Compound; Symmetry; System; Method; Remark; Result
wurtzite GaN; P63mc; Na-on-Ga substitution (Na_Ga), charge 0, Cs but nearly C3v symmetry, local vibrational mode: the 2nd highest of 4, mainly a stretch of N-Na, in a phonon gap; DFT (r2SCAN); -; "mode kinetic energy fraction on N at 2.21 Å from the defect's Na 0.68; fractional contribution of the defect's sodium atom to the kinetic energy of the mode 0.10"
zircon-type HfSiO4; -; La–H complex (La_Hf–H_i), charge 0, C1 symmetry, local vibrational mode: the 2nd highest of 4, a bend or wag of H across its bond to O; DFT (r2SCAN); -; "fractional contribution of the defect's hydrogen atom to the kinetic energy of the mode 0.90; mode kinetic energy fraction on O at 0.99 Å from the defect's H 0.05; kinetic energy distribution (KED) fraction for one silicon atom in the vicinity of the defect 0.02; polar angle θ of the displacement relative to c (defect H) 64 °"
zinc-blende InP; F-43m; Be–P complex (Be_In–P_In), charge -1, Cs symmetry, local vibrational mode: the 7th highest of 13 found about its light atoms, mostly of atoms other than the defect's Be and P, in a phonon gap; DFT (r2SCAN); "further local modes may be missing; the cell may be too small"; "proportion of the vibrational mode's kinetic energy localised on the phosphorus neighbour with the greater share among the 2 at 2.32 Å from the defect's phosphorus 0.34; kinetic energy distribution (KED) fraction of the mode for P at 2.32 Å from the defect P (lower-share atom of 2) 0.26; fractional contribution to the mode kinetic energy from a P neighbour 2.24 Å away from the Be of the defect 0.21; fractional contribution to the mode kinetic energy from a P neighbour 2.26 Å away from the Be of the defect 0.02"
zinc-blende CdTe; -; Cl–Na complex (Cl_Te–Na_Cd), charge 0, C3v symmetry, local vibrational mode: the 2nd highest of 2, 2-fold degenerate; DFT (r2SCAN); "the cell may be too small; may lie within the host's longitudinal optical band"; fractional contribution to the mode kinetic energy from a Cd neighbour 2.86 Å away from the Cl of the defect 0.02
hexagonal La2O3; P-3m1; Al on La's site, charge +1, C1 but nearly Cs symmetry, local vibrational mode: the 2nd highest of 4; DFT (r2SCAN); -; "fractional contribution of the defect's aluminum atom to the kinetic energy of the mode 0.41; proportion of the vibrational mode's kinetic energy carried by an O neighbour 1.80 Å away from the Al of the defect (greatest share of 3 such neighbours) 0.27; fraction of the mode's kinetic energy on an O atom 1.80 Å from the defect's Al (2nd largest fraction among 3 such atoms) 0.26; fractional contribution to the mode's kinetic energy from the 3rd largest contributor of 3 oxygen atoms 1.80 Å from the defect's aluminum 0.02; polar angle θ of the displacement relative to c (defect Al) 89 °"
3C-SiC; F-43m; C on Si's site next to O on C's site, 3C polytype, charge +1, C3v symmetry, local vibrational mode: the highest of 2, mostly of atoms other than the defect's C and O, in a phonon gap; DFT (r2SCAN); -; "fraction of the mode's kinetic energy on one C atom 1.57 Å from the defect C (largest among 3 such atoms) 0.28; fraction of the mode's kinetic energy on one C atom 1.57 Å from the defect C (2nd largest among 3 such atoms) 0.14; mode kinetic energy fraction on the 3rd largest contributor of the 3 C neighbours 1.57 Å from the defect's C 0.10; fractional contribution of the defect's carbon atom to the kinetic energy of the mode 0.05; kinetic energy distribution (KED) fraction for one carbon atom in the vicinity of the defect 0.02"
2H-WSe2; P63/mmc; O–Ta complex (O_Se–Ta_W), 2H polytype, at the measured lattice, charge -1, Cs symmetry, local vibrational mode: the 4th highest of 4, mostly of atoms other than the defect's O, in a phonon gap; DFT (r2SCAN); -; "fractional contribution to the mode kinetic energy from a Ta neighbour 2.08 Å away from the O of the defect 0.22; higher of the kinetic energy distribution (KED) fractions for the 2 tungsten atoms 2.07 Å from the defect's oxygen 0.20; lesser of the fractional contributions to the mode kinetic energy from the 2 W neighbours 2.07 Å away from the O of the defect 0.20; kinetic energy distribution (KED) fraction for one selenium atom in the vicinity of the defect 0.06"
zinc-blende GaAs; F-43m; As–Si complex (As_Ga–Si_Ga), charge +1, Cs symmetry, local vibrational mode: the 2nd highest of 3; DFT (r2SCAN); the cell may be too small; "fractional contribution of the defect's silicon atom to the kinetic energy of the mode 0.81; mode kinetic energy fraction on As at 2.37 Å from the defect's Si 0.11; proportion of the vibrational mode's kinetic energy carried by an As neighbour 2.40 Å away from the Si of the defect (greater share of 2 such neighbours) 0.03; mode kinetic energy fraction on As at 2.40 Å from the defect Si atom (lower value of 2 such neighbors) 0.03; angle between ⟨100⟩ and the displacement of the defect Si atom 26 °"
wurtzite ZnO; P63mc; Na–S complex (Na_Zn–S_O), charge +1, C1 symmetry, local vibrational mode: the 3rd highest of 3 found about its light atoms, an asymmetric Zn-S-Na stretch, in a phonon gap; DFT (r2SCAN); -; "fractional contribution of the defect's sulfur atom to the kinetic energy of the mode 0.61; fractional contribution to the mode kinetic energy from a Zn neighbour 2.31 Å away from the S of the defect 0.14; fractional contribution to the mode kinetic energy from a Na neighbour 2.71 Å away from the S of the defect 0.09; fractional contribution to the mode kinetic energy from a Zn neighbour 2.29 Å away from the S of the defect 0.03; mode kinetic energy fraction on O at 1.72 Å from the defect's S 0.02; polar angle θ of the displacement relative to c (defect S) 34 °"
zinc-blende AlAs; -; C–Te complex (C_As–Te_As), charge 0, Cs symmetry, local vibrational mode: the 3rd highest of 13 found about its light atoms, mainly a stretch of Al-C; DFT (r2SCAN); further local modes may be missing; "fractional contribution of the defect's carbon atom to the kinetic energy of the mode 0.82; mode kinetic energy fraction on Al at 2.03 Å from the defect's C 0.12; angle between ⟨111⟩ and the displacement of the defect C atom 1 °"
zinc-blende Si0.5Ge0.5; F-43m; P–O complex (P_Ge–O_i), an ordered alloy, charge -1, C2v symmetry, local vibrational mode: the 8th highest of 8, in a phonon gap; DFT (r2SCAN); -; "fractional contribution of the defect's oxygen atom to the kinetic energy of the mode 0.30; fractional contribution of the defect's phosphorus atom to the kinetic energy of the mode 0.07; higher of the kinetic energy distribution (KED) fractions for the 2 silicon atoms 2.28 Å from the defect's phosphorus 0.04; lesser of the fractional contributions to the mode kinetic energy from the 2 Si neighbours 2.28 Å away from the P of the defect 0.04; angle between ⟨110⟩ and the displacement of the defect O atom 0 °"
rock-salt MgO; -; B–Na complex (B_Mg–Na_Mg), charge -1, Cs symmetry, local vibrational mode: the highest of 3; DFT (r2SCAN); -; "fractional contribution of the defect's boron atom to the kinetic energy of the mode 0.62; proportion of the vibrational mode's kinetic energy carried by an O neighbour 1.53 Å away from the B of the defect (greater share of 2 such neighbours) 0.08; mode kinetic energy fraction on O at 1.53 Å from the defect B atom (lower value of 2 such neighbors) 0.07; mode kinetic energy fraction on O at 1.60 Å from the defect's B 0.04; angle between ⟨110⟩ and the displacement of the defect B atom 1 °"
cubic Y2O3; -; F–Si complex (F_O–Si_Y), charge +2, C1 symmetry, local vibrational mode: the 3rd highest of 4, mainly a stretch of O-Si; DFT (r2SCAN); -; "proportion of the vibrational mode's kinetic energy carried by an O neighbour 1.69 Å away from the Si of the defect (greatest share of 3 such neighbours) 0.53; fractional contribution of the defect's silicon atom to the kinetic energy of the mode 0.35; fraction of the mode's kinetic energy on an O atom 1.69 Å from the defect's Si (2nd largest fraction among 3 such atoms) 0.02; fractional contribution to the mode's kinetic energy from the 3rd largest contributor of 3 oxygen atoms 1.69 Å from the defect's silicon 0.02; angle between ⟨110⟩ and the displacement of the defect Si atom 19 °"
HfO2; Pca21; Sc–H complex (Sc_Hf–H_i), charge -2, C1 symmetry, local vibrational mode: the highest of 3; DFT (r2SCAN); -; fractional contribution of the defect's hydrogen atom to the kinetic energy of the mode 0.98
alpha-quartz SiO2; P3221; F on O's site next to Sn on Si's site, charge 0, C1 symmetry, local vibrational mode: the only one, mainly a stretch of Si-F, in a phonon gap; DFT (r2SCAN); -; "fractional contribution of the defect's fluorine atom to the kinetic energy of the mode 0.46; fractional contribution to the mode kinetic energy from a Si neighbour 1.58 Å away from the F of the defect 0.43; polar angle θ of the displacement relative to c (defect F) 66 °"
diamond-cubic Ge; Fd-3m; C on Ge's site next to Ga on Ge's site, at the measured lattice, charge -1, C3v symmetry, local vibrational mode: the highest of 2, 2-fold degenerate; DFT (r2SCAN); -; fractional contribution of the defect's carbon atom to the kinetic energy of the mode 0.94
zinc-blende ZnSe; -; Al–N complex (Al_Zn–N_Se), charge 0, C3v symmetry, local vibrational mode: the highest of 4, shared by the defect's Al and N; DFT (r2SCAN); -; "fractional contribution of the defect's nitrogen atom to the kinetic energy of the mode 0.75; fractional contribution of the defect's aluminum atom to the kinetic energy of the mode 0.25; angle between ⟨111⟩ and the displacement of the defect N atom 0 °"
beta-Ga2O3; -; In–Si complex (In_Ga–Si_Ga), charge +1, at a 6-fold site of Ga and a 4-fold site of Ga, C1 symmetry, local vibrational mode: the 3rd highest of 4, mainly a stretch of O-Si; DFT (r2SCAN); -; "mode kinetic energy fraction on O at 1.65 Å from the defect's Si 0.38; fractional contribution of the defect's silicon atom to the kinetic energy of the mode 0.32; mode kinetic energy fraction on O at 1.64 Å from the defect's Si 0.08; mode kinetic energy fraction on O at 1.66 Å from the defect's Si 0.07"
sinoite (Si2N2O); -; Al–vacancy complex (Al_Si–V_O), charge -1, C1 symmetry, local vibrational mode: the 2nd highest of 2, mostly of atoms other than the defect's Al, in a phonon gap; DFT (r2SCAN); -; "mode kinetic energy fraction on N at 1.85 Å from the defect's Al 0.34; mode kinetic energy fraction on N at 1.87 Å from the defect's Al 0.24; mode kinetic energy fraction on the larger contributor of 2 nearby Si atoms 0.07; fractional contribution of a nearby silicon atom to the kinetic energy of the mode (lesser of 2 such contributions) 0.06; fractional contribution of the defect's aluminum atom to the kinetic energy of the mode 0.04"
w-AlN; -; C–H complex (C_N–H_i), charge +1, Cs symmetry, local vibrational mode: the 2nd highest of 2, a bend or wag of H across its bond to C; DFT (r2SCAN); may lie within the host's longitudinal optical band; "fractional contribution of the defect's hydrogen atom to the kinetic energy of the mode 0.72; proportion of the vibrational mode's kinetic energy carried by an Al neighbour 2.02 Å away from the C of the defect (greater share of 2 such neighbours) 0.06; mode kinetic energy fraction on Al at 2.02 Å from the defect C atom (lower value of 2 such neighbors) 0.06; polar angle θ of the displacement relative to c (defect H) 90 °"
ZnTe; F-43m; H interstitial (H_i), charge -1, C2v symmetry, local vibrational mode: the 4th highest of 4, mostly of atoms other than the defect's H; DFT (r2SCAN); may lie within the host's longitudinal optical band; "fractional contribution to the mode kinetic energy from a Zn neighbour 1.71 Å away from the H of the defect 0.24; fractional contribution to the mode kinetic energy from a Zn neighbour 1.72 Å away from the H of the defect 0.22; kinetic energy distribution (KED) fraction for one tellurium atom in the vicinity of the defect 0.19"
cubic BAs; F-43m; H interstitial (H_i), charge -1, C3v symmetry, local vibrational mode: the highest of 4, mainly a stretch of B-H; DFT (r2SCAN); -; "fractional contribution of the defect's hydrogen atom to the kinetic energy of the mode 0.94; fractional contribution to the mode kinetic energy from a B neighbour 1.20 Å away from the H of the defect 0.06; angle between ⟨111⟩ and the displacement of the defect H atom 0 °"
HfZrO4; Pc; C on O's site next to Si on Hf's site, polar orthorhombic phase, Hf and Zr in alternate (001) planes, charge +2, at a 4-fold site of O, C1 symmetry, local vibrational mode: the 2nd highest of 3, mainly a stretch of O-Si; DFT (r2SCAN); may lie within the host's longitudinal optical band; "mode kinetic energy fraction on O at 1.69 Å from the defect's Si 0.42; fractional contribution of the defect's silicon atom to the kinetic energy of the mode 0.23; fractional contribution of the defect's carbon atom to the kinetic energy of the mode 0.04; mode kinetic energy fraction on O at 1.82 Å from the defect's Si 0.02"
hexagonal BN; -; N–H complex (N_B–H_i), at the measured lattice, charge 0, Cs symmetry, local vibrational mode: the only one, mainly a stretch of N-H; DFT (r2SCAN); -; "fractional contribution of the defect's hydrogen atom to the kinetic energy of the mode 0.93; mode kinetic energy fraction on N at 1.00 Å from the defect's H 0.07; polar angle θ of the displacement relative to c (defect H) 73 °"
zinc-blende GaP; -; Si–Te complex (Si_Ga–Te_P), charge 0, C3v symmetry, local vibrational mode: the 2nd highest of 3, mostly of atoms other than the defect's Si, 2-fold degenerate, in a phonon gap; DFT (r2SCAN); -; "mode KE fraction on one P at 2.29 Å from defect Si (max. of 3 values) 0.18; kinetic energy fraction of the mode localized on the 2nd largest contributor of the 3 P neighbors at 2.29 Å from the defect Si 0.18; kinetic energy fraction of the mode localised on the 3rd largest contributor of the 3 P neighbours at 2.29 Å from the defect Si 0.17; fractional contribution of the defect's silicon atom to the kinetic energy of the mode 0.04"
cubic Sc2O3; Ia-3; Al on Sc's site next to a vacancy of Sc, charge 0, C1 symmetry, local vibrational mode: the 2nd highest of 2 found about its light atoms, mostly of atoms other than the defect's Al and O; DFT (r2SCAN); may lie within the host's longitudinal optical band; "mode kinetic energy fraction on O at 1.81 Å from the defect's Al 0.21; kinetic energy distribution (KED) fraction for one oxygen atom in the vicinity of the defect 0.07; fractional contribution of the defect's aluminum atom to the kinetic energy of the mode 0.07; mode kinetic energy fraction on O at 1.82 Å from the defect's Al 0.04; mode kinetic energy fraction on O at 2.04 Å from the defect's Al 0.03"
cubic diamond (C); -; Sn–C complex (Sn_C–C_i), charge -2, Cs symmetry, local vibrational mode: the 2nd highest of 6 found about its light atoms; DFT (r2SCAN); the defect has a further local mode, which wasn't calculated; "fractional contribution of the defect's carbon atom to the kinetic energy of the mode 0.58; fraction of the mode's kinetic energy on one C atom 1.38 Å from the defect C atom 0.20; fraction of the mode's kinetic energy on one C atom 1.37 Å from the defect C atom 0.16; fraction of the mode's kinetic energy on one C atom 1.32 Å from the defect C atom 0.03; angle between ⟨111⟩ and the displacement of the defect C atom 12 °"
cubic In2O3; -; Ti–O complex (Ti_In–O_i), charge -1, C1 symmetry, local vibrational mode: the 3rd highest of 4; DFT (r2SCAN); -; "fraction of the mode's kinetic energy on one O atom 2.38 Å from the defect O atom 0.61; fractional contribution of the defect's oxygen atom to the kinetic energy of the mode 0.12; fraction of the mode's kinetic energy on one O atom 2.48 Å from the defect O atom 0.11"
α-quartz GeO2; P3121; Hf–Si complex (Hf_Ge–Si_Ge), charge 0, C1 symmetry, local vibrational mode: the 7th highest of 9, in a phonon gap; DFT (r2SCAN); -; "mode kinetic energy fraction on O at 1.62 Å from the defect's Si 0.21; mode kinetic energy fraction on O at 1.61 Å from the defect's Si 0.18; fractional contribution of the defect's silicon atom to the kinetic energy of the mode 0.18; mode kinetic energy fraction on O at 1.63 Å from the defect's Si 0.13; mode kinetic energy fraction on O at 1.64 Å from the defect's Si 0.12; mode kinetic energy fraction on the larger contributor of 2 nearby Ge atoms 0.03"